formula; symmetry; case; method; remark; result
amorphous ternary oxide containing gallium and zinc in a mole ratio of 2 to 1; -; "O atom (bonded to 2 Ga and 1 Zn; 3.13 Å from the defect) at an O vacancy (charge +2; the missing O was bonded to 2 Ga and 2 Zn; nearest metals Ga at 2.1 Å, Zn at 2.2 Å, Ga at 2.4 Å, Ga at 3.5 Å and Zn at 3.5 Å)"; LAK on r²SCAN geometries; "such values missed their lab check; a learned potential made the glass; includes a lasting rearrangement of the glass"; C_Q(¹⁷O) 5.48 MHz
unsaturated bond on a Si atom bonded to three C atoms, close to the interface of SiO2 on the polar faces of 4H-SiC, model 3; -; 0.6 Å into the 4H-SiC from interface 1, the Si face, (0001), of 4H-SiC against SiO2, total charge 0, reaction: Si• + H2O → Si-OH + H; HISS; "one path at one site in one model; the released atom ends up bonded, not free; not checked against measurements"; energy change of the reaction (products minus reactants) -2.60 eV
B1-phase ZnO with Hf occupying 4.17% of the cation sites and 4.17% of the cation sites vacant for charge compensation; -; cell and ions relaxed to zero stress, single Zn44Hf2O48 SQS cell; r²SCAN+rVV10; -; V per cation 19.36 Å³
OH on the α-cristobalite SiO2(101) facet with 4.9 Si–H bonds per nm²; -; coverage 0.61 per nm², reacted: its O on 1 Si, H came loose from the slab, and in the surface 1 Si-H bond opened; ωB97M-V//r²SCAN+rVV10; "not checked against measurements; other products may be lower"; ΔE_ads, reactive, from the gas phase (exothermic < 0) -1.68 eV
amorphous ternary oxide containing indium and zinc in a mole ratio of 2 to 1; -; "O atom (bonded to 3 In; 3.90 Å from the defect) at an O vacancy holding two H (charge 0; as two H on metals; the missing O was bonded to 3 In and 1 Zn; nearest metals In at 2.0 Å, In at 2.1 Å, In at 2.4 Å, Zn at 2.7 Å and In at 3.3 Å)"; HSE06 on r²SCAN geometries; "such values missed their lab check; a learned potential made the glass"; C_Q(¹⁷O) 4.09 MHz
surface reaction CH2N(CH2)CH2* → CH2NCH2* + CH2* on η2 CuAl(001) (Al/Cu termination, b < c < a setting); -; -; harmonic transition-state theory on RPBE//rev-vdW-DF2; a much lower path may exist; "log10 of the forward rate constant in s⁻¹ at 200 °C -4.0; log10 of the forward rate constant in s⁻¹ at 300 °C -1.0; log10 of the forward rate constant in s⁻¹ at 400 °C 1.1; log10 k_b (s⁻¹ per site, unit coverages) at 300 °C -6.9"
slab of Si(110) whose top-layer atoms are each capped with one H; -; etch step (*Si)(*SiH)2SiCl + HF(g) → (*Si)(*SiH)SiClF + *SiH2 (HF breaking the Si-Si chain bond), computational cell spanning 1.25 nm² in the surface plane; r²SCAN+rVV10; -; "equilibrium length of the product's new Si-F bond 1.63 angstrom; equilibrium length of the product's new Si-H bond 1.51 angstrom"
Ta2C; P-3m1, no. 164; Zn_C; r2SCAN; not checked against measurements; dissolution energy of Zn with bulk Zn and diamond as reference states 6.21 eV
diamond-cubic Ge; -; S_Ge-C_Ge complex, at the measured lattice, charge +1, spin 1/2, about C3v symmetry, nucleus: Ge with 4 Ge at 2.44 to 2.45 Å, 6.37 Å from the atom with the most spin, mean of 3 alike; r²SCAN on HSE06 geometries; -; spin density integrated over the atom's Voronoi cell 0.006 electrons
Ge-O bond rupture in the SiGe-oxide model cluster Ge(OH)F2-OSiH3 by the F⁻ anion in aqueous media; -; associative attack at 1 molar etchant, with 3 more water molecules included explicitly; LC-ωPBE-D3(BJ)/SMD//B3LYP-D4; this method missed its lab check; "reactant-complex free energy at 25 °C, referenced to the free reactants 22.2 kJ mol⁻¹; free energy of the Ge–O bond-forming transition state TS1 relative to the isolated reactants at 25 °C 24.7 kJ mol⁻¹; ΔG of the first intermediate (adduct) vs. separated reactants at 25 °C -4.5 kJ mol⁻¹; ΔG(IM2) relative to isolated reactants (adduct, T = 25 °C) -23.0 kJ mol⁻¹; Gibbs free energy of TS3 (Ge–F bond formation with H transfer) relative to the separated reactants at 25 °C 15.2 kJ mol⁻¹; relative Gibbs energy of intermediate 3 (adduct, 25 °C, separated reactants = 0) 6.4 kJ mol⁻¹"
Rh; Fm-3m; free-standing 3.95 nm thick (111) film, 18 atomic layers; r2SCAN; "magnetic here, unlike the bulk, perhaps spuriously; functionals differ widely on its moments"; N(E_F) 1.27 states/(eV atom)
SiH4 adsorbate on RuSi(110) in the CsCl structure, terminated by both Ru and Si, carrying 13.4 preadsorbed O per nm²; -; 0.97 nm² of surface per periodic cell; rev-vdW-DF2; "this method missed its lab check on clean surfaces; the surface itself rearranges; the layer rearranges into a lower form than its reference; it may split as it lands; may include a further rebuilding of the surface"; binding energy to the surface (negative if bound) -0.24 eV
the gas-phase oxidative addition PtCl2(CO) + GeH4 → PtH(GeH3)Cl2(CO); -; -; PBE0-D3(BJ)//ωB97X-D3(BJ); "the same calculation in ωB97M-V missed its lab check on transition metals' reaction enthalpies; a species has a lower, rearranged form; the bond is only partly broken in the product"; enthalpy change of the reaction at 298 K -124.9 kJ mol⁻¹
an N vacancy near the interface of SiO2 on the polar faces of GaN; -; 5.9 Å into the GaN from interface 2, the N face, (000-1), of GaN against SiO2; r2SCAN; "one site in one model; one charge is only metastable; the same calculation in HSE06 missed its lab check"; "ε(+2/+1) − E_VBM, GaN -0.11 eV; ε(+1/0) − E_VBM, GaN 2.37 eV; ε(0/-1) − E_VBM, GaN 2.52 eV"
WCl5 adsorbed on the clean La2O3(0001) surface of the hexagonal phase; -; molecular adsorption, coverage 0.83 nm⁻²; RPBE-D3//r²SCAN+rVV10; not checked against measurements; ΔE_ads (negative means binding) -2.82 eV
the reaction Co(acac)2(g) + Si2H6(g) → CoSi2(s) + 6/5 CH2CCCCH2(g) + 4 CO(g) + 38/5 H2(g); -; acac: acetylacetonate; ωB97M(2) with measured sublimation enthalpies and rev-vdW-DF2's formation energy of the solid; the same calculation in ωB97M-V missed its lab check; reaction enthalpy at 298 K 7.27 eV
gaseous PMe2(NEtMe); -; name: (ethylmethylamino)dimethylphosphine; ωB97X-D3(BJ); -; zero-point energy E_ZP 5.117 eV
Pd cluster with 3 atoms on θ-TaN(0001), the next N sites being fully occupied by NH; -; lowest-energy structure found, unreacted with the surface; PBEsol; "the same calculation in r2SCAN+rVV10 missed its lab check; an idealized termination"; "energy gain per atom on clustering of isolated adatoms (positive if clustering is favourable) 0.77 eV; energy per atom relative to the bulk metal 2.37 eV; binding energy per atom relative to free atoms (positive = bound) 2.08 eV"
amorphous ternary oxide containing indium and gallium in a mole ratio of 2 to 1; -; "In atom (bonded to 6 O; 4.00 Å from the defect) at interstitial H (charge +1; as a hydroxyl; nearest metals In at 2.6 Å, In at 2.6 Å, In at 2.8 Å, Ga at 2.8 Å and Ga at 3.0 Å)"; HSE06 on r²SCAN geometries; "such values missed their lab check, which had only other elements; a learned potential made the glass"; ¹¹⁵In nuclear quadrupole coupling constant (C_Q) 165 MHz
perovskite SrTiO3 with 6 Ca for Sr and 6 Zr for Ti in 8 formula units; -; one quasi-random cell, stress-free, space group P1, pseudocubic axes a ≤ b ≤ c; PBEsol; not checked against measurements; "lattice parameter along the a axis 3.963 angstrom; lattice parameter b 3.968 angstrom; c-axis length 3.998 angstrom; V per formula unit 62.84 Å³"
HfZrO4; Pc, no. 7; Mg_Hf-La_Hf complex, polar orthorhombic phase, Hf and Zr in alternate (001) planes, charge 0, spin 1/2, about C1 symmetry, nucleus: Hf with 8 O at 2.04 to 2.58 Å, 2.58 Å from the atom with the most spin; HSE06; "a lower, rearranged state exists; the isotropic part lacks core polarization"; "A_iso(¹⁷⁷Hf) -11.1 MHz; dipolar ¹⁷⁷Hf hyperfine coupling constant T (A∥ = a_iso + 2T) -0.49 MHz"
β-Ga2O3; C2/m, no. 12; Li_Ga-Fe_Ga complex, charge -1, spin 2, on the Ga site with 4 O at a mean 1.84 Å and the Ga site with 6 O at a mean 2.00 Å, about C1 symmetry, nucleus: Li with 4 O at 1.83 to 2.09 Å, part of the defect, 3.4 Å from the atom with the most spin; DD-PBE0 on HSE06 geometries; -; "⁷Li Fermi contact coupling A_iso 0.28 MHz; axial component b of the ⁷Li hyperfine tensor (A∥ = A_iso + 2b) 0.81 MHz; ⁷Li quadrupolar coupling constant C_Q -0.15 MHz; spin density integrated over the atom's Voronoi cell 0.002 electrons"
reaction Mo((CH3)3CN)2(N(CH3)2)2* → Mo((CH3)3CN)2(CH3NCH2)(N(CH3)2)* + H* on Mo(321) precovered with 9.0 NH per nm²; -; 1.67 nm² of surface per periodic cell; rev-vdW-DF2; "the layer rearranges into a higher form than its reference, and a lower one may exist; the search may have missed a lower arrangement of the layer"; "C–H distance in the transition state, breaking bond 1.45 angstrom; imaginary frequency of the transition state (magnitude, rigid slab) 891 cm^-1; Bader charge on the adsorbate in the transition state (net) -0.57 e; zero-point energy correction to the forward activation energy -0.23 eV"
Pd_6 cluster on a 1T-HfS2 monolayer; -; not reacted with the substrate; HSE06+D3(BJ)//r²SCAN+rVV10; "the same calculation in r2SCAN+rVV10 missed its lab check; a larger cell may hold a lower, longer shape"; energy of the non-flat (heaped or upright) geometry referenced to the flat-lying geometry 0.17 eV
bare amorphous Al2O3; -; one impact of a neutral 25 eV Ar atom, at normal incidence, aiming point 0.1 Å from the highest-lying atom (O), impact line 0.10 Å from top O and 1.49 Å from Al 0.5 Å deeper than the top, slab temperature 0 K, depths taken below the host's highest atom, negative above it; r²SCAN molecular dynamics; "the total energy wasn't well conserved; one trajectory, not a mean; a learned potential made the glass"; potential energy change at 338.8 fs 7.95 eV
monoclinic ZrO2; -; Ta_Zr-Cl_O complex, charge 0, spin 1, on the O site with 3 Zr at a mean 2.09 Å, about C1 symmetry, nucleus: Zr with 6 O at 2.03 to 2.26 Å and 1 Cl at 2.61 Å, 3.63 Å from the atom with the most spin; HSE06; "hardly checked against measurements for such a metal; the isotropic part is numerically unsure by about 3 MHz; the isotropic part lacks core polarization"; isotropic hyperfine parameter a for zirconium-91 -4.94 MHz
rock-salt MgO with 2 Nb and 6 Li on Mg sites in a 16-formula-unit supercell; -; lowest arrangement found, stress-free, space group Fmmm, pseudocubic axes a ≤ b ≤ c, single domain at 0 K and fixed strain; r²SCAN+rVV10 with PBEsol's Born charges and ε∞; "not checked against measurements; r2SCAN+rVV10 misses the rise in permittivity seen in real (Be,Mg)O films"; "differential permittivity along c averaged over fields from −1 to +1 MV/cm 15.3; induced polarization along c at 1 MV/cm 1.26 μC/cm²; energy storage density at 1 MV/cm along c 0.64 J/cm³"
amorphous ternary oxide containing gallium and zinc in a mole ratio of 1 to 5; -; "Zn atom (bonded to 4 O; 2.43 Å from the defect) at interstitial H (charge +1; as a hydroxyl; nearest metals Zn at 2.4 Å, Ga at 2.5 Å, Zn at 2.6 Å, Zn at 2.6 Å and Zn at 2.8 Å)"; HSE06 on r²SCAN geometries; "such values missed their lab check; a learned potential made the glass; includes a lasting rearrangement of the glass"; C_Q (e²qQ/h) of ⁶⁷Zn -24.0 MHz
initially clean Cu(110) with 8.4 S atoms added per nm²; -; recoil ejection of S from the surface, outermost surface S, 4-fold coordinated to Cu, kicked straight out along the normal, lateral cell area 0.72 nm², 0 K; r2SCAN; this method missed its lab check on differences between elements' cohesive energies; ΔE for removal of neutral S to infinity (all atoms frozen) 4.87 eV
hydroxylated wurtzite ZnO(0001), with 5.6 bridging OH per nm²; -; "Cl atom (in AlCl2; bonded to Al) of reacted AlCl3 (split into AlCl2 (on O and Zn) and Cl (on Zn)), coverage 0.92 per nm²"; r²SCAN ΔSCF on r²SCAN+rVV10 geometries; "its lab check passed, but had no case like this; the slab has an unscreened polarization field; the slab's own field lowers the top's lines by roughly 0.2 eV against the substrate's; other products may be lower"; E_B(Cl 2p3/2) (adsorbate-free surface E_vac = 0, calibrated to one experimental line) 202.37 eV
amorphous ternary oxide containing gallium and zinc in a mole ratio of 5 to 1; -; O atom (neighbours Ga at 1.84 Å (which has 4 O), Ga at 1.92 Å (5 O), Ga at 1.97 Å (5 O)), lower-energy rearrangement of defect-free quenched sample 3, with a broadening of 1 eV, photon energies calibrated to the peak measured for ZnO; LAK with a full core hole on r²SCAN geometries; "not checked against measurements; a learned potential made the glass"; O K-edge XANES peak cross-section (only peak) 1.32 Mb
aqueous cleavage of the Ge-O bond of Ge(GeH3)2(OH)-OGeH3 (a cluster model of germanium's native oxide) by HF with H3O⁺; -; direct reaction with 1 M pre-associated etchant without forming an adduct, 3 extra explicit solvent waters; ωB97M-V/SMD//B3LYP-D4; "this method missed its lab check; a lower path may exist"; "ΔG‡ at 25 °C (maximum rise in G from the reactants or any prior on- or off-path minimum) 15.4 kJ mol⁻¹; log₁₀(k_TST/s⁻¹) per bond (25 °C, [preassociated etchant] = 1 M) 10.1"